compound; space group; theory; theoretical VBM–CBM gap [eV]
Mo3O6(PO4)2; C2; r2SCAN+U; 2.3